{"compound": "Al9BO19Si2", "space_group": "Cm, monoclinic", "method": "r2SCAN", "remark": "signs depend on the cell's orientation", "EO coefficient r21 [pm/V]": -0.14, "EO coefficient r53 [pm/V]": -0.12, "EO coefficient r51 [pm/V]": -0.08, "EO coefficient r23 [pm/V]": -0.06}
{"compound": "AlC2Ta3", "space_group": "P63/mmc, hexagonal", "system": "at T = 600 K", "method": "r2SCAN", "v_median of heat carriers along the axis of largest κ [km s⁻¹]": 1.7, "median heat-carrier lifetime in the most thermally conductive direction [ps]": 19}
{"compound": "LiInO2", "space_group": "I41/amd", "method": "r2SCAN", "Fröhlich coupling constant α for electrons": 1.68, "Eb (electron polaron) [meV]": 109, "electron effective mass including polaronic renormalisation [m0]": 0.42, "hole polaron coupling constant (Froehlich alpha)": 4.17, "hole polaron binding energy [meV]": 279, "average ħω_LO [meV]": 64}
{"compound": "Ba3CrO6", "space_group": "Cmc21, orthorhombic", "system": "hole transport", "method": "r²SCAN with spin–orbit coupling", "remark": "The undoped crystal's own electrons and holes change the coefficient by 10 μV/K or more up to 10¹⁸ per cm³ at 600 K and up to 10¹⁹ at 900 K, and the second set's often at heavier doping and lower temperature too. Those values hang on the gap, and on giving electrons and holes the same relaxation time. r2SCAN usually makes a gap too narrow. HSE06 gives these bands a gap of 1.86 eV", "S (300 K, doping 1e+18 cm⁻³) [μV K⁻¹]": 697, "S (300 K, doping 1e+19 cm⁻³) [μV K⁻¹]": 498, "S (300 K, doping 1e+20 cm⁻³) [μV K⁻¹]": 298, "S (300 K, doping 1e+21 cm⁻³) [μV K⁻¹]": 81}
{"compound": "downeyite (O2Se)", "method": "r²SCAN and r²SCAN+rVV10", "ωLO,max [1/cm]": 945}
{"compound": "AgAlCd2Te4", "space_group": "I-42m, tetragonal", "method": "r²SCAN and r²SCAN+rVV10", "remark": "signs depend on the cell's orientation", "EO coefficient r41 [pm/V]": 5.14, "EO coefficient r63 [pm/V]": 4.45}
{"compound": "Zr3In", "space_group": "Pm-3m", "method": "r2SCAN", "λep": 0.43, "share of the total EPC constant due to the three lowest-frequency phonon branches [%]": 36, "superconducting transition temperature [K]": 0.45, "Tc (anisotropic) [K]": 0.50, "Tc^McMillan [K]": 0.52, "Allen–Dynes Tc [K]": 0.53}
{"compound": "AgCoF6Ni", "space_group": "C2/c, monoclinic", "method": "HSE06", "high-frequency dielectric constant ε∞": 2.97, "optical index n": 1.72, "birefringence Δn": 0.063, "reflectivity below the band gap": 0.071, "αel [Å³ per formula unit]": 11.3}
{"compound": "Ba2O10P2U", "space_group": "P-1, triclinic", "system": "negative charge carriers (e⁻)", "method": "HSE06 with spin–orbit coupling", "remark": "The electrons are so heavy that they may hop rather than move in bands, which the calculation assumes", "S (600 K, doping 1e+18 cm⁻³) [μV K⁻¹]": -787, "S (600 K, doping 1e+19 cm⁻³) [μV K⁻¹]": -588, "S (600 K, doping 1e+20 cm⁻³) [μV K⁻¹]": -389, "S (600 K, doping 1e+21 cm⁻³) [μV K⁻¹]": -184}
{"compound": "Al8C3N4", "space_group": "R-3m, rhombohedral", "system": "at T = 600 K", "method": "r2SCAN", "remark": "metallic, and in good metals electrons carry most of the heat; the lattice part leaves out scattering by electrons, so may be too high", "κ_lat [W/m-K]": 22, "lattice thermal conductivity without isotope scattering [W/m-K]": 22, "lattice thermal conductivity of a polycrystal with 100 nm grains [W/m-K]": 15, "phonon thermal diffusivity Dph [mm²/s]": 6.6, "constant-volume heat capacity [MJ/(m³ K)]": 3.31, "anharmonic phonon linewidth as a percentage of phonon frequency (weighted by heat capacity)": 1.3}
{"compound": "CSnZr2 MAX phase", "method": "PBEsol with spin–orbit coupling", "TCR at 300 K [% per K]": 0.39, "specific electrical resistance at 77 K [uOhm cm]": 2.5, "8 nm wire resistivity at 300 K along the best of three axes [uOhm cm]": 28, "current-weighted electron mean free path at 300 K [nm]": 9.2, "transport relaxation time τtr (Drude model, 300 K) [fs]": 13, "Wiedemann–Franz estimate of κe at T = 300 K [W/m-K]": 41}
{"compound": "Ag2S4SnZn", "space_group": "I-4, tetragonal", "system": "hole transport", "method": "HSE06 with spin–orbit coupling", "peak τ-scaled power factor σS²/τ at 300 K [×10¹⁰ W/(m K² s)]": 11, "peak τ-scaled power factor σS²/τ at 600 K [×10¹⁰ W/(m K² s)]": 33, "peak τ-scaled power factor σS²/τ at 900 K [×10¹⁰ W/(m K² s)]": 52}
{"compound": "cubic Na3SbSe4", "space_group": "I-43m", "method": "r²SCAN+rVV10 and r²SCAN", "frequency of the strongest IR mode [1/cm]": 157, "intensity of the strongest IR band [km/mol]": 595, "ΣI_IR [km/mol]": 1242, "ωLO,max [1/cm]": 267}
{"compound": "O6RhSrY2", "space_group": "P21/c, monoclinic", "method": "HSE06", "high-frequency dielectric constant ε∞": 4.64, "optical index n": 2.15, "birefringence Δn": 0.164, "reflectivity below the band gap": 0.134, "αel [Å³ per formula unit]": 17.8}
{"compound": "Y2Sn5", "space_group": "Pmmn", "method": "r2SCAN", "Y-projected mean phonon frequency [1/cm]": 132, "Sn-projected mean phonon frequency [1/cm]": 102}
{"compound": "Ca2O4Ti", "space_group": "I4/mmm, tetragonal", "method": "r2SCAN", "energy above hull (E_hull) [meV/atom]": 43, "cohesive energy [eV per atom]": 6.23, "D_calc [g/cm3]": 3.68}